DFT results

orthorhombic Mn₃Sn₂ (100) (space group Pnma), top layer Sn, then MnSn; DFT (r2SCAN); surface energy γ 1.06 J/m^2
orthorhombic GaIrS (011) (space group Pmn2₁), top layer Ga, then S, from the bulk band edges; DFT (r2SCAN); electron affinity χ 4.73 eV
monoclinic LaP₂ (010) (space group Cc), top layer P, then La; DFT (r2SCAN); WF 3.54 eV
tetragonal Hg₄BeSe₅ (space group I4̄), missing Be atom (VBe); hybrid DFT (HSE06) (remark: further charges may be stable); transition level ε(+2/0) measured from the VBM 0.26 eV; transition level ε(+2/0) measured down from the CBM 0.36 eV; transition level ε(0/-2) measured from the VBM 0.48 eV; transition level ε(0/-2) measured down from the CBM 0.14 eV
K2NiF4-type Sr₂HfO₄, Dy atom occupying a Sr lattice site (DySr), growth conditions giving the lowest defect formation energy; r2SCAN with HSE06 band edges (remark: The perfect crystal gains by a distortion that a defect or a carrier set off in another calculation, so it is probably unstable at 0 K, and these numbers are for the undistorted form); formation energy for E_F in the middle of the band gap -0.69 eV
α-AgGaO₂, N atom occupying an O lattice site (NO), assuming phase equilibrium with the bulk decomposition products; r2SCAN with HSE06 band edges (remark: further charges may be stable); formation energy for E_F in the middle of the band gap 4.52 eV
tetragonal Ag₂ZnSiTe₄ (space group I4̄), missing Ag atom (VAg), 2a position with (x, y, z) = (0, 0, 0); DD-RSH-CAM; transition level ε(0/-1) measured from the VBM 0.04 eV; transition level ε(0/-1) measured down from the CBM 1.77 eV
BaIr2Si2 (space group P21/c), neutral Si vacancy, site 4e at 0.44 0.65 0.69, Si-rich; DFT (r2SCAN); formation energy 3.73 eV
monoclinic Ag₂Al₂TeSe₃ (space group C2), missing Se atom (VSe), 4c lattice site at (0.25, 0.27, 0.71) in reduced coordinates; r2SCAN+rVV10 with HSE06 band edges; transition level ε(+2/0) measured from the VBM 0.45 eV; transition level ε(+2/0) measured down from the CBM 1.74 eV; transition level ε(0/-1) measured from the VBM 1.80 eV; transition level ε(0/-1) measured down from the CBM 0.39 eV
monoclinic Y₅Ru₂ (110) (space group C2/c), top layer Y, then Ru; DFT (r2SCAN); Δz of surface Y (positive away from the slab center) -0.46 Å
NiPdGe (space group P4/nmm), (101) surface, ending in Pd over Ni; DFT (r2SCAN); mean of the two principal surface stresses (tension positive) -0.3 N/m
BaTm2O4 (space group Pnma), neutral Tm vacancy, site 4c at 0.07 0.25 0.39, Tm-rich; DFT (r2SCAN); formation energy 13.27 eV
monoclinic Sr₂Bi₂O₂Se₃ (space group C2/m), neutral missing Se atom (VSe), 4i, frac. coords. 0.37 0 0.29, μ_Se at the Se-rich limit; DFT (r2SCAN); formation energy 2.34 eV
cubic Co₂VAl (111) (space group Fm3̄m), top layer a half layer of Co, then Al and, on the other side, top layer a half layer of Co, then V; DFT (r2SCAN); surface energy averaged over both terminations 3.08 J/m^2; average tensile surface stress (τ_11 + τ_22)/2 2.1 N/m
Cr3AlB4 (space group Pmmm), (010) surface, ending in CrAlB2 over Cr2B2; DFT (r2SCAN); WF 4.61 eV
trigonal WMoSe₄ (space group P3̄m1), missing Mo atom (VMo), growth conditions giving the lowest defect formation energy; r2SCAN+rVV10 with HSE06 band edges (remark: further charges may be stable); formation energy at the VBM for charge state 0 3.67 eV; formation energy at the VBM for charge state -1 4.00 eV; formation energy at the VBM for charge state -2 4.77 eV; formation energy at the VBM for charge state -4 6.12 eV